First-principles data

CaLa2YTe4 in P2/m / r²SCAN+rVV10 / reflectance dip wavelength 530 nm / reflectivity at the dip wavelength 10 %